mBEEF run on W2Al5 (P4/mbm), Al_W⁰ center, 42-atom cell, W-rich (remark: doubtful: it includes the strain energy of another functional's geometry) finished: E_f = 0.1 eV
PET-OMAD-S (machine-learned potential) run on La2RhAu3Zn4 (P-4m2), neutral La-on-Au antisite (4-fold site), 30-atom cell, from the pure elements finished: E_f = 0.7 eV
PBEsol run on Nb13W3 (Amm2), Vac_Nb⁰ center (site 6 of 7), 32-atom cell, Nb-rich finished: E_f = 3.2 eV
PET-OMAD-S (machine-learned potential) run on Ru2PtGa3 (P4/mmm), Ga_Ru⁰ center, 24-atom cell, from the pure elements finished: E_f = 1.1 eV
r2SCAN run on MgMn2Cl6 (C2/m), Vac_Mg⁰ center, 36-atom cell, from the pure elements (remark: not the ground state; doubtful: it includes the strain energy of another functional's geometry) finished: E_f = 5.9 eV
r2SCAN run on SnGe4Si (P1), Ge_Si⁰ center (next to 2 Ge and 2 Sn), 24-atom cell, from the pure elements finished: E_f = -0.1 eV
AM05 run on Sr2Zn4AlGe3 (P-4m2), Al_Zn⁰ center (site 1 of 3), 30-atom cell, from the pure elements (remark: doubtful: it includes the strain energy of another functional's geometry) finished: E_f = -0.1 eV
PBEsol run on Pd3SbO8 (R-3m), neutral O interstitial, 24-atom cell, from the pure elements finished: E_f = 1.2 eV
r2SCAN run on InAl6Sb7 (R3m), Vac_Sb⁰ center (site 1 of 7), 42-atom cell, from the pure elements finished: E_f = 4.0 eV
mBEEF run on MgTi2C (R-3m), Vac_Mg⁰ center, 28-atom cell, from the pure elements (remark: doubtful: it includes the strain energy of another functional's geometry) finished: E_f = 1.5 eV
r2SCAN run on Ti4GaGe7 (C2), Vac_Ga⁰ center, 48-atom cell, from the pure elements finished: E_f = 1.2 eV
BEEF-vdW run on Ba3Mn2WO9 (P-3m1), neutral Li interstitial, 30-atom cell, from the pure elements (remark: doubtful: it includes the strain energy of another functional's geometry) finished: E_f = 0.8 eV
r2SCAN+rVV10 run on Ti3Cu (Pm-3n), neutral Ti-on-Cu antisite, 32-atom cell, Ti-rich (remark: doubtful: it includes the strain energy of another functional's geometry) finished: E_f = 1.1 eV
r2SCAN run on ReSSe (I-4m2), Vac_Re⁰ center, 24-atom cell, from the pure elements finished: E_f = 3.2 eV
HSE06 run on SrNb5O8 (P4/m), neutral O vacancy (site 2 of 2), 28-atom cell, from the pure elements (remark: doubtful: it includes the strain energy of another functional's geometry) finished: E_f = 5.7 eV
r2SCAN run on Zr2MoCu (Fm-3m), H_i⁰ center, 32-atom cell, from the pure elements finished: E_f = -0.3 eV
PET-OMAD-S (machine-learned potential) run on Ba4PdSeI2 (P2/m), Se_I⁰ center (site 1 of 2), 32-atom cell, from the pure elements finished: E_f = -0.7 eV
r2SCAN run on Pt4Pd3 (Immm), neutral Pd vacancy (next to 6 Pd and 6 Pt), 35-atom cell, Pd-rich finished: E_f = 1.1 eV
r2SCAN+D3(BJ) run on BiIn2Sb3Te9 (P1), F_i⁰ center, 30-atom cell, from the pure elements finished: E_f = -2.3 eV
r2SCAN+D3(BJ)-ATM run on ScCu2O4 (I4_1/a), Vac_Cu⁰ center, 28-atom cell, from the pure elements (remark: doubtful: it includes the strain energy of another functional's geometry) finished: E_f = 2.7 eV
HSE06 run on Ba2MgAg3Zn4 (P-4m2), neutral Ag-on-Zn antisite (site 2 of 3), 30-atom cell, from the pure elements (remark: doubtful: it includes the strain energy of another functional's geometry) finished: E_f = 0.0 eV
MACE-MPA-0+D3(BJ) (machine-learned potential) run on Zn4SnGeO8 (C2/m), Ge_Zn⁰ center (4-fold site), 28-atom cell, from the pure elements finished: E_f = 1.9 eV
r2SCAN+rVV10 run on NbW3SSe7 (Pm), Se_W⁰ center (site 2 of 3), 24-atom cell, from the pure elements (remark: doubtful: the cell, or its vacuum, may be too small for this result) finished: E_f = 4.9 eV
MACE-MPA-0 (machine-learned potential) run on InGa3Te3S (P3m1), Te_i⁰ center, 32-atom cell, from the pure elements (remark: doubtful: it includes the strain energy of another functional's geometry) finished: E_f = 2.0 eV
SOGGA run on Ca3BPO3 (P63/mmc), neutral B vacancy, 48-atom cell, from the pure elements (remark: doubtful: it includes the strain energy of another functional's geometry) finished: E_f = 9.5 eV
r2SCAN run on SnGe (R3m), Vac_Sn⁰ center (site 5 of 7), 42-atom cell, Ge-rich finished: E_f = 1.3 eV
PET-OMAD-S (machine-learned potential) run on NbRhSi (Pnma), Nb_Rh⁰ center, 24-atom cell, from the pure elements finished: E_f = 1.8 eV
PET-OMat-S (machine-learned potential) run on HfCoGe (P4/nmm), Vac_Co⁰ center, 24-atom cell, from the pure elements finished: E_f = 1.3 eV
LDA run on Ni3Cu3S8 (R-3m), Cu_Ni⁰ center, 28-atom cell, from the pure elements (remark: doubtful: it includes the strain energy of another functional's geometry) finished: E_f = 0.8 eV
r2SCAN run on CrCo7 (Fm-3m), Cr_Co⁰ center (next to 10 Co and 2 Cr), 32-atom cell, Cr-rich (remark: doubtful) finished: E_f = 0.4 eV
SOGGA run on Ca2Pt4ZnSi3 (P-4m2), Vac_Pt⁰ center (site 1 of 3), 40-atom cell, from the pure elements (remark: doubtful: it includes the strain energy of another functional's geometry) finished: E_f = 1.9 eV
r2SCAN+SOC run on LaPd6In (P4/mmm), Vac_La⁰ center, 32-atom cell, from the pure elements finished: E_f = 5.3 eV